Calculated properties

compound & space group & system & functional & remark & result & measured \\
\hline
BiCoAg2 & Fm-3m, No. 225 & - & DFT (LDA) & - & highest spin magnetic moment among all atomic sites 1.087 μ_B & - \\
Mo2W & Fmmm, No. 69 & (001)-plane biaxial strain: -1.5% & EAM (force field) & without LO-TO splitting & maximum zone-center phonon frequency (no LO-TO splitting) 256 cm-1 & - \\
MoVP2 & P-6m2, No. 187 & - & DFT (PBEsol) & - & electronic DOS in a window of about ±0.2 eV centered on the Fermi energy 0.786 states/eV per atom & - \\
4H-gold & P6_3/mmc, No. 194 & - & DFT (PBEsol) & doubtful & nearest-neighbor distance averaged over all atoms 2.888 Å; mean Au-site bond distance (CN = 12) 2.903 Å & - \\
ZrTe2 & - & sheet & revPBE & - & lowest zone-center optical phonon frequency (negative if imaginary) 94.09 cm-1 & - \\
omeiite (OsAs2) & Pnnm & +0.5% biaxial strain in the (010) plane & DFT (PBEsol) & - & lowest zone-center optical phonon frequency (negative if imaginary) 129.1 cm-1 & - \\
Ni5FeO6 & C2/m, No. 12 & (001)-plane biaxial strain: +1% & DFT (PBE) & not the ground state & highest spin magnetic moment among all atomic sites 3.603 μ_B; elastic strain energy 1.286 meV per atom; average of the two in-plane principal stresses (tension taken as positive) 2.212 GPa & - \\
CsCl-type cesium fluoride & Pm-3m, No. 221 & - & PET-OMat-S+D3(BJ) (machine-learned potential) & - & bulk modulus B 28 GPa & CsF (NaCl structure, Fm-3m): bulk modulus 23.89 GPa (298 K, from single-crystal elastic constants) \\